dissociation step Mo(CO)4(ad) → Mo(CO)3(ad) + CO(ad) on β-Mo2N(001) with mixed Mo/N termination | rev-vdW-DF2 (remark: this method missed its lab check; a bond is so stretched that an adsorbate may be little more than its pieces; a ligand is bound by another atom than usual; the saddle has no imaginary mode on a rigid slab) | barrier height from the adsorbed reactant to the transition state 0.45 eV
Ta at the (10-13)[1-210] symmetric tilt grain boundary in hcp Ru, one solute atom per 0.67 nm² | DFT (PBEsol) (remark: only its sign in r2SCAN was checked against measurements) | Rice-Wang change in work of separation per solute atom, solute at its most stable site on either fracture surface (negative if embrittling) 0.18 eV
Ni2Si [Pnma], C trapped at a vacancy of Si, C next to 6 Ni | PBEsol on rescaled r2SCAN geometries (remark: not checked against measurements) | Eb of interstitial C to the vacancy (no ZPE, Eb > 0 for attraction) 1.52 eV | trapping energy of interstitial carbon at the vacancy (positive if trapping is favourable, including r2SCAN zero-point energy) 1.57 eV
eta-AuSn4 [Ccce], crystal structure from r2SCAN, cell edges c, a, b in order of increasing length | DFT (PBEsol) | ρλ along the a axis at constant λ 12.1 ×10⁻¹⁶ Ω m² | ρ₀λ product along b (constant mean free path approximation) 13.7 ×10⁻¹⁶ Ω m² | ρλ along the c axis at constant λ 14.3 ×10⁻¹⁶ Ω m² | constant-mean-free-path ρλ (harmonic mean over the three principal axes) 13.3 ×10⁻¹⁶ Ω m²
tetragonal P42/nmc HfO2 with Cr substituting 6.25% of the cation sites and charge-compensating vacancies on 1.56% of the O sites, cell and ions relaxed to zero stress, single Hf30Cr2O63 SQS cell | r2SCAN+rVV10 (remark: the tetragonal cell is distorted, and is tetragonal only on average) | volume/cation 33.28 Å3 | total spin magnetic moment per cell, from a ferromagnetic starting configuration 6 Bohr magnetons
atomic H adsorbed on hydroxylated hexagonal La2O3(0001), with 10.0 OH per nm², surface concentration 0.83E14 cm-2 | r2SCAN+rVV10 (remark: a self-trapped state could be lower; distant slab atoms move, so it may depend on the cell's size; one of several forms of this termination; the surface is metastable, as it has a lower form) | sum of the net atomic Bader charges over the adsorbate 0.58 e | E_vac(after adsorption) − E_vac(before adsorption) 1.54 eV | absolute net spin population of the adsorbate from Hirshfeld analysis 0.00 Bohr magnetons
amorphous indium gallium zinc oxide with an atomic ratio of In:Ga:Zn = 2:2:1, O atom (bonded to 2 In and 1 Ga at 1.79 to 2.24 Å), undefected host, quenched structure no. 3 | HSE06 on r2SCAN geometries (remark: such values missed their lab check; a learned potential made the glass) | C_Q(¹⁷O) 5.30 MHz
gaseous bis(1-dimethylamino-2-propoxo)nickel (Ni(dmap)2), C atom (bonded to 2 H, N and C; one of 2 alike), molecule in vacuo | HSE06 ΔSCF on r2SCAN+rVV10 geometries (remark: its lab check passed, but lacked some of these elements) | C 1s BE (vs. E_vac, one-point calibration to experiment) 290.90 eV | shift in C 1s core ionisation energy relative to carbon attached to 4 H in CH4 gas 0.06 eV
hydroxylated anatase TiO2(001) (4.7 nm⁻² terminal OH) with 3.1 nm⁻² adsorbed HCl, periodic surface cell, 1.28 nm² in area | r2SCAN+rVV10 (remark: from a provisional projection) | back-bond strength as mean ICOHP before modification, Ti–O bonds that stay intact at surface Ti bonding to 1 added Cl -4.63 eV | mean ICOHP per intact Ti–O back bond in the modified surface, surface Ti carrying 1 added Cl -4.20 eV
interstitial F at the metastable form of the coincidence interface of IrAl(110) with O-terminated α-quartz SiO2(0001), 1 solute per 1.27 nm², 10:6 surface unit cell match, twist angle 0°, SiO2 strain 1.4% and -0.6% | RPBE (remark: not checked against measurements; an idealized interface, with no sites tried inside the SiO2; the partner has distorted; the clean interface may be only metastable) | most negative segregation energy from an interstitial site in bulk IrAl (negative if segregation is favoured) -5.49 eV
gas-phase ion-pair formation e⁻ + EtCpH → C5H5⁻ (SMILES [C]1=CC=CC1) + C2H5⁺ + e⁻, parent molecule: 1-ethylcyclopentadiene | CCSD(T)//ωB97X-D3(BJ) (remark: not checked against measurements) | thermochemical threshold at 0 K 11.38 eV
gas-phase reaction VBr4 + NH3 → VBr3(NH2) + HBr | r2SCAN-D4//PBE0-D3(BJ) (remark: not checked against measurements) | ΔH_298K for the reaction 41.7 kJ/mol
monoclinic Ga2O3, Cu hopping between interstitial positions, path: the lowest for long-range travel along one line, charge +2 | HSE06 hybrid DFT (remark: not checked against measurements) | barrier height for migration 0.28 eV
single Pd atom on freestanding 1H-WSe2 monolayer with two adjacent Se column vacancies (four Se atoms missing) | HSE06+rVV10 on r2SCAN+rVV10 geometries (remark: not checked against measurements; leaving the opening costs more) | penetration barrier through the sheet from the landing site 1.40 eV
a-InGaZnO4 (low density, 5.53 g/cc), Zn atom (bonded to 4 O; 2.99 Å from the defect) at an O vacancy (charge 0; the missing O was bonded to 1 In and 2 Ga; nearest metals Ga at 1.6 Å, In at 1.7 Å, Ga at 2.5 Å, Zn at 3.0 Å and Ga at 3.5 Å) | LAK on r2SCAN geometries (remark: such values missed their lab check; a learned potential made the glass) | nuclear quadrupole coupling constant C_Q of ⁶⁷Zn 15.6 MHz
gas-phase dissociation Bi(vinyl)3⁻ → Bi(vinyl)2⁻ + C2H3 | ωB97M-V//ωB97X-D3(BJ) (remark: not checked against measurements; the ion is at best metastable) | 0 K dissociation energy 0.87 eV
non-polar orthorhombic (Pbcn) Hf0.5Zr0.5O2 with Ga on 12.5% of the cation sites and Nb on 12.5% of the cation sites, stress-free, one quasi-random Hf12Zr12Ga4Nb4O64 cell | DFT (PBEsol) (remark: not checked against measurements) | relative energy with respect to the ferroelectric Pca2_1 phase 25.3 meV per formula unit
H interstitial in amorphous In-Ga-Zn-O (In:Ga:Zn = 10:1:1), q = -1, H–In = 1.80 and 1.83 Å, nearest O at 2.60 Å from H | r2SCAN meta-GGA (remark: a learned potential made the glass; this method's wavenumbers just missed their lab check) | highest-frequency H vibrational mode (harmonic) 1912 cm⁻¹ | Bader charge of H -0.44 e
dissociative attachment process e + SiF(NH2)3 → F + Si(NH2)3⁻ in the gas phase | CCSD(T)//ωB97X-D3(BJ) (remark: not checked against measurements) | thermochemical threshold at 0 K 6.29 eV
splitting of surface-bound PF into adsorbed fluorine and phosphorus atoms on Mo(110) | rev-vdW-DF2 | stretched F-P bond length in the TS geometry (bond breaking) 1.75 Å | magnitude of the TS imaginary frequency with the slab atoms held fixed 122 cm⁻¹ | transition-state net Bader charge of the adsorbate -0.80 e | ΔZPE‡ (forward) -0.02 eV
Zr adatom on the Si-terminated C49 ZrSi2(021) surface, bulk-truncated surface | DFT (PBEsol) (remark: the same calculation in r2SCAN missed its lab check on pure metals' adatoms; a lower path may exist; a lower form of the defect may exist; another, rearranged cut of this plane is lower; this ideal face wouldn't be stable in equilibrium) | Em (⊥ [100]) 1.85 eV | diffusion activation energy Q = E_f + Em across [100], stoichiometric crystal at 300 °C 3.72 eV
CH3NCH2_ads on rhodium (111) | rev-vdW-DF2 | ΔZPE of adsorption 0.04 eV | Bader net charge Q_ads -0.26 e | ΔΦ_ads at an area of 1.01 nm² per adsorbate -0.71 eV | highest harmonic vibrational frequency of the adsorbate 2973 cm⁻¹
ScNi [Pm-3m], (111) top surface, current in that plane and perpendicular to [10-1], single crystal with fully diffuse surfaces | r2SCAN + a Boltzmann size-effect model (remark: not checked against measurements; its bulk resistivity comes from a calculation that missed its lab check) | thin-film resistivity at 295 K and 5 nm thickness 17.2 micro-ohm cm | thin-film resistivity at 295 K and 10 nm thickness 12.6 micro-ohm cm | thin-film resistivity at 295 K and 20 nm thickness 10.3 micro-ohm cm
the reaction CH3CHOH* → CH3CHO* + H* on Ir(111) | harmonic transition-state theory on r2SCAN+rVV10//rev-vdW-DF2 (remark: the same calculation in rev-vdW-DF2 missed its lab check on barriers) | base-10 logarithm of the forward reaction rate constant in s⁻¹ at 200 °C 6.4 | base-10 logarithm of the forward reaction rate constant in s⁻¹ at 300 °C 7.5 | base-10 logarithm of the forward reaction rate constant in s⁻¹ at 400 °C 8.3 | log10 of the site-normalized backward rate constant in s⁻¹ at unit coverages, 300 °C 6.1